Calculated properties

## SnWO4 [Pnna, orthorhombic]
DFT (r2SCAN) results
C44: 66.2 GPa
C55: 30.6 GPa
C66: 30.0 GPa

## La2Pd4Zn3In [P-4m2, tetragonal]
DFT (r2SCAN) results
width of the energy range where the principal components of Re ε differ in sign: 0.00 eV
mean imaginary dielectric constant ε₂ due to interband transitions at wavelengths of 800 to 2500 nm: 44

## RbFeSbF6 [P1, triclinic]
hybrid DFT (HSE06) results
calculated Eg^dir: 4.13 eV
calculated band gap with SOC: 4.03 eV

## Hf2RuRh [Pmma, orthorhombic], 99Ru Mössbauer spectrum
DFT (r2SCAN) results
ruthenium isomer shift referenced to metallic ruthenium: -0.08 mm/s
Ru Mössbauer quadrupole coupling constant e²qQ: 0.04 mm/s
ruthenium electric field gradient (Vzz): 0.55 ×10²¹ V/m²
EFG asymmetry (Ru): 0.58

## Ba2GdPuO6 [Fm-3m, cubic]
r2SCAN+U results
number of 5p electrons per barium atom in filled states: 5.9
mean energy of the filled barium 5p states measured from the valence band edge: -11.90 eV
number of 5d electrons per gadolinium atom in filled states: 1.3
mean energy of the filled gadolinium 5d states measured from the valence band edge: -2.81 eV
number of 4f electrons per gadolinium atom in filled states: 7.1
mean energy of the filled gadolinium 4f states measured from the valence band edge: -2.08 eV

## C18H15BrNO3P [P-1, triclinic]
r2SCAN+rVV10 shifted to the HSE06 gap results
n∞: 1.74
high-frequency dielectric constant ε∞: 3.02
index of refraction at 589 nm: 1.78
Δn(λ → ∞): 0.083
optical birefringence at 589 nm: 0.093
Abbe coefficient: 25

## BaSCl [Immm, orthorhombic]
r2SCAN+rVV10 results
CBM effective mass: 0.68 m_0

## Tl2AuAsBr6 [P1, triclinic]
hybrid DFT (HSE06) results
calculated Eg^dir: 2.52 eV
calculated band gap with SOC: 2.36 eV
calculated min. direct gap (incl. SOC): 2.39 eV

## GdLu3S6 [P21/m, monoclinic]
DFT (r2SCAN) results
pressure derivative of the band gap: -39.1 meV/GPa
calculated V(dE_g/dV): 3.11 eV
calculated change in the smallest direct energy gap per unit volumetric strain: 3.09 eV
logarithmic derivative of the magnetic moment with respect to volume: 0.01
inverse volume compressibility: 79.4 GPa

## BHSe [C2/m, monoclinic]
r2SCAN+rVV10 results
CBM effective mass: 0.44 m_0

## GaPO3Se [P1, triclinic]
r2SCAN shifted to the HSE06 gap results
photon energy at which the direct absorption coefficient reaches 1 μm⁻¹: 4.90 eV
calculated energy difference ΔE (absorption onset minus band gap): 0.61 eV
photon energy at which the direct absorption coefficient reaches 10 μm⁻¹: 6.07 eV
optical absorption coefficient for vertical transitions at a wavelength of 589 nm: 0.00 per μm
maximum theoretical PV efficiency for a 0.5-micrometer-thick absorber (direct absorption only): 0.0 %

## MgPd4In3 [I4/mmm, tetragonal]
DFT (r2SCAN) results
C11: 197 GPa
C12: 67.2 GPa
C13: 116 GPa
C33: 151 GPa
C44: 64.1 GPa
C66: 15.9 GPa

## MoRhCu [Imm2]
DFT (r2SCAN) results
DOS at EF: 0.60 per eV per atom

## Sr2Ni4SbAs3 [P-4m2]
DFT (r2SCAN) results
perceptual lightness L*: 69
CIELAB red-green coordinate a*: 6
CIELAB b* (+ yellow, − blue): 15
C*ab: 16

## Y3InAl3 [C2/m, monoclinic]
DFT (r2SCAN) results
number of 3p electrons per aluminum atom in filled states: 2.4
centre of gravity of the occupied Al 3p states with respect to the Fermi energy: -2.16 eV

## Sc5CSe4 [I4/m]
DFT (r2SCAN) results
carbon electric field gradient (Vzz): 2.05 ×10²¹ V/m²
EFG asymmetry (C): 0.00
selenium electric field gradient (Vzz): 2.99 ×10²¹ V/m²
EFG asymmetry (Se): 0.23